methylated a-SiO2 (SiOCH model) with 2.8 Si-CH3 and 1.4 OH per nm², dimethylamine adsorbed on a full inhibitor layer of (dimethylamino)trimethylsilane (bound by SiMe3(NMe2) + H* → SiC3H9* + C2H7N; 0.7 per nm²), 1.45 nm² supercell; r²SCAN+rVV10 (remark: this method missed its lab check on layers' densities and losses; one patch of a glass that a learned potential made; the slab may have a lower form); E_ads of the molecule (negative = bound) -0.34 eV
pristine amorphous HfO2, tricarbonyl(2,3-dimethylbutadiene)ruthenium adsorbed, 1.19 nm² supercell, gas pressure 10 Pa; transition-state theory on HSE06-D3(BJ)//r²SCAN+rVV10 (remark: not checked against measurements; one patch of a glass that a learned potential made); log10(equilibrium coverage) of the molecularly adsorbed species at 250 °C, as a fraction of sites and with reactions neglected -2.5
amorphous MoO3 with 4.1 OH per nm² (a model of molybdenum's native oxide), bis(ethylcyclopentadienyl)ruthenium adsorbed on a full inhibitor layer of (dimethylamino)trimethylsilane (bound by SiMe3(NMe2) + H* → SiC3H9* + C2H7N; 2.7 per nm²), less one molecule per cell,, 1.46 nm² cell; optB88-vdW//r²SCAN+rVV10 (remark: not checked against measurements; one patch of a glass that a learned potential made); E_ads of the molecule (negative = bound) -1.52 eV
dimerized (100) face of Si0.5Ge0.5 (2×1 reconstruction, every dimer atom singly H-terminated), Si3H8 adsorbed, 1.22 nm² supercell, gas pressure 10 Pa; transition-state theory on optB88-vdW//r²SCAN+rVV10 (remark: not checked against measurements; one random arrangement of the alloy); log10(equilibrium coverage) of the molecularly adsorbed species at 250 °C, as a fraction of sites and with reactions neglected -7.9